First-principles data

We ran HSE06 on La3MnWO6S3 (P63/m) and found that its calculated band gap is 0.80 eV.

When CaNiFeO(PO4)2 (Pnma) is calculated with r²SCAN+U, the calculated band gap is 0.71 eV.

We ran HSE06 on NiFeO(PO4) (Pnma) and found that its calculated band gap is 3.53 eV.

When RaGeF6 (R-3) is calculated with HSE06, the calculated band gap is 8.52 eV.